Simulation summary

a 180° domain wall on (10-10) in wurtzite-type AlN containing a N vacancy (IDB* zigzag inversion boundary, net charge +1 on the defect, defect density on the wall 1 per 93 Å²) was studied in r2SCAN on r2SCAN+rVV10 geometries (remark: not checked against measurements; uncorrected for its images' field, which can attract the wall), where its trapping energy of the defect at the domain wall, positive if attractive equals 0.220 eV and its magnitude of the defect energy difference between the two domains equals 0.000 eV.
the bcc Mo(001) / Ru-terminated CsCl-type RuAl(001) junction (listed from the bottom up, strained by up to 2.8%, close-packed rows parallel) was studied in r²SCAN (remark: this method missed its lab check; an idealized interface), where its Wad (RuAl on Mo) equals 7.13 J m-2.
An ordered monolayer of the aminosilane C22H49NSi (O-H* + R-SiMe2(NMe2) → O-SiMe2R* + HNMe2, R = octadecyl) on hydroxylated α-Al2O3(0001) surface with 15.3 bridging OH groups per nm² (surface density 2.56 molecules per nm², 2 in each cell) was studied in r2SCAN+rVV10 on rev-vdW-DF2 geometries (remark: not checked against measurements), where its SAM formation energy per molecule vs the unfunctionalized surface and gas-phase precursor (negative if exothermic) equals -1.63 eV.
Within r2SCAN+rVV10, an N atom (bonded to 3 F, and to Mo of the surface) of intact adsorbed NF3 on bare Mo(110) (coverage 0.89 per nm²) (remark: at best metastable, as a reacted form is lower) is found to have a d_min(N–F) of 1.39 Å, a distance from N to its farthest bonded F neighbor of 1.41 Å, a r(N_ads–Mo_surf) of 2.29 Å and a vertical position with respect to the top non-H surface atom prior to adsorption of 2.4 Å.
SiCl4 on amorphous HfO2 (6.7 F per nm²) (molecularly adsorbed at 0.84 per nm²) was studied in RPA@PBEsol//r2SCAN+rVV10 (remark: not checked against measurements; one small patch, and a learned potential made the glass; the surface is metastable, as it has a lower form; at best metastable, as a reacted form is lower in r2SCAN+rVV10), where its adsorption energy (negative if bound) equals -0.58 eV.
Within PBEsol on r2SCAN geometries, an interstitial Na in OSG (SiCOH) (a quarter of bridging linkages CH2) (q = +1, EF = Eg/2 above the VBM, average of the lowest-energy sites of all cells) (remark: not checked against measurements; the glass is a bond-switching model) is found to have a solution energy referenced to bulk Na of -1.05 eV and a formation energy with μ_Na set to the energy of an isolated Na atom of -2.20 eV.
Within B2GP-PLYP-D3(BJ)//ωB97X-D3(BJ), dissociative electron ionisation of an isolated BClBr molecule giving neutral BCl, Br⁺ and 2 outgoing electrons (remark: not checked against measurements) is found to have a thermochemical threshold Eth(0 K) of 14.43 eV.
Within a collision-limit estimate on CCSD(T)//PBE0-D3(BJ), the gas-phase reaction SnEt3 → SnEt2 + Et (remark: not checked against measurements) is found to have an upper bound on log10(k∞/s⁻¹) at 200 °C of 2.9, an upper bound on log10(k∞/s⁻¹) at 300 °C of 5.8 and an upper bound on log10(k∞/s⁻¹) at 400 °C of 7.8.
Within HSE06 on r2SCAN geometries, an additional Mg atom in porous low-k organosilicate (SiCOH) containing two CH3 groups for every three Si (EF = Eg/2 above the VBM) (remark: not checked against measurements; the glass is a bond-switching model) is found to have a charge state with the lowest formation energy of 2 e.
Within rev-vdW-DF2, the transition state for diffusion of H into the Pt(111) surface (the most weakly bound atom of an adsorbed layer of 14.8 H atoms/nm² (7 per cell), with the others left on the surface, between its most stable site on the surface and that up to 2.15 Å deep) is found to have a greatest distance moved by a host atom under the combined influence of the cell's H atoms of 0.36 Å and a substrate distortion energy E_dist per cell from all hydrogen atoms combined of 0.61 eV.
the first intermediate in the aqueous cleavage of the Si-O bond of Si(OH)F2-OSiH3 (a cluster model of SiO2) by H3PO4 (3 further explicit waters, etchant at 1 mol/L, associative path; at this point: adduct) was studied in ωB97M-V/SMD//B3LYP-D4, where its WBI(Si–O_leaving) equals 0.66, its IAO charge on the central Si atom equals 1.97 e and its leaving O atom charge (IAO) equals -1.01 e.
the intermediate in the aqueous cleavage of the Si-H bond of SiH(SiH3)2-H (a cluster model of silicon) by OH⁻ (6 further explicit waters, etchant at 1 mol/L, associative path; at this point: adduct) was studied in B3LYP-D4/C-PCM, where its Si–H(leaving group) distance equals 1.496 Å, its internuclear separation R(Si–O) of the new bond equals 1.852 Å and its angle between the newly formed bond and the leaving-group bond equals 93 °.
gaseous PdI⁺ (triplet, cation of: palladium monoiodide) was studied in ωB97X-D3(BJ) (remark: a ground state's spin is unsure), where its Pd–I distance equals 2.531 Å.
Within PBEsol ΔSCF on HSE06 geometries, a Zr atom (bonded to 5 O at 1.97 to 2.26 Å and 1 H at 1.97 Å; bonded to the added H; 0.9 Å into the amorphous ZrO2 from the interface) at interstitial H (charge -1; 0.1 Å into the amorphous Al2O3 from the interface) in a stack of ZrO2 on Al2O3 (both amorphous) (remark: atoms' shifts narrowly missed their lab check; one small model of the interface) is found to have a defect-induced shift in the Zr 3d binding energy of the same atom of -0.40 eV, a Zr 3d ΔBE, initial-state part (with defect minus without, same atom) of -0.36 eV and a core-hole screening contribution to the Zr 3d shift with respect to the same atom in the absence of the defect of -0.04 eV.
Within RPBE-D3//r2SCAN+rVV10, atomic N adsorbed on Si(111), with one CH3 on each top Si atom (adsorbate density 0.87 nm^-2) (remark: not checked against measurements; a bond of the surface opens) is found to have an adsorption energy (negative if bound) of -3.67 eV and a binding energy relative to ½ N2 (negative = more stable than ½ N2) of 1.39 eV.
Within PW6B95-D3(BJ)//ωB97X-D3(BJ), the complex of GaF2I with AlFI2 formed when GaF3 and AlI3 exchange ligands in the gas phase (spin multiplicity 1) (remark: not checked against measurements) is found to have an enthalpy at 298 K with respect to the infinitely separated reactants of -266.0 kJ mol⁻¹.
the gas-phase reaction ZrF(OH)3 → Zr(OH)3 + F was studied in a collision-limit estimate on CCSD(T)//PBE0-D3(BJ) (remark: not checked against measurements), where its upper bound on log10(k∞/s⁻¹) at 200 °C equals -54.2, its upper bound on log10(k∞/s⁻¹) at 300 °C equals -41.9 and its upper bound on log10(k∞/s⁻¹) at 400 °C equals -33.3.
Cl in place of one Co atom 3.8 Å below the Co/Si-terminated CoSi2(110) surface was studied in rev-vdW-DF2, where its Cl height above the topmost atoms of the clean surface equals -3.62 Å, its off-centre displacement of the chlorine atom equals 0.17 Å, its distance between Cl and the closest Si atom equals 2.61 Å, its q_Bader(Cl) equals -0.81 e and its maximum atomic displacement d_max in the host equals 0.53 Å.
Within HISS, substitutional Ni on the Si site in zinc-blende SiGe (ordered-alloy cell, N↑ − N↓ equivalent to 2 μB with defect charge 0 and 1 μB with defect charge -1) (remark: the same atoms are lower as another defect; the spin is unsure; this method missed its lab check) is found to have a transition level ε(-1/0) measured from the VBM of 0.43 eV and a transition level ε(-1/0) measured down from the CBM of 0.92 eV.
the reaction C2H4* → CH2CH* + H* on Al-terminated θ-CuAl2(001) was studied in harmonic transition-state theory on rev-vdW-DF2 (remark: this method missed its lab check on barriers), where its log10 of the forward rate constant in s⁻¹ at 200 °C equals -0.2, its log10 of the forward rate constant in s⁻¹ at 300 °C equals 2.1, its log10 of the forward rate constant in s⁻¹ at 400 °C equals 3.7, its lg(k_rev/s⁻¹) at 300 °C, site-normalised, unit coverages equals 1.8 and its log10 γ at 300 °C, γ = reaction probability per gas-surface collision equals -4.6.
Within r²SCAN, substitutional C on the Si site adjacent to H at an interstitial site in beta-Si3N4 (charge +1, C1 symmetry, local vibrational mode: the 2nd highest of 5, mainly a stretch of N-C) is found to have a harmonic vibrational frequency of 1296 1/cm, a harmonic vibrational frequency of the deuterated defect (H → D) of 1291 1/cm, a vibrational frequency in the harmonic approximation with the defect's C labelled as ¹³C rather than ¹²C of 1267 1/cm and a harmonic wavenumber after ¹⁴N → ¹⁵N isotope substitution at an N site 1.37 Å from the defect C atom of 1287 1/cm.
the gas-phase dissociative ionization e⁻ + Si(CH2tBu)(OMe)3 → Si(OMe)3 + CH2tBu⁺ (rearranged) + 2 e⁻ was studied in ωB97M-V//ωB97X-D3(BJ) (remark: not checked against measurements), where its thermochemical threshold Eth(0 K) equals 10.50 eV.
Within PBE0-D3(BJ)//ωB97X-D3(BJ), the gas-phase abstraction Ru(PhEt)(chd) + OH → Ru(cyclo[CH2CHCHCHCHCH])(PhEt) + H2O (PhEt: ethylbenzene, chd: 1,3-cyclohexadiene) (remark: the same calculation in ωB97M-V missed its lab check on transition metals' reaction enthalpies) is found to have an enthalpy of reaction at 298 K of -129.7 kJ mol⁻¹.
Within r2SCAN+rVV10//rev-vdW-DF2, RhCl(PF3)2_ads on rhodium (211) (remark: the same calculation in rev-vdW-DF2 missed its lab check; a bond is so stretched that an adsorbate may be little more than its pieces; some starts fell apart, so it may be short-lived; the slab's lower magnetic state isn't used) is found to have an adsorption energy E_ads (negative = bound) of -4.80 eV and a formation energy with Rh(s), HCl(g), HF(g), PH3(g) and H2(g) as reference species of -7.95 eV.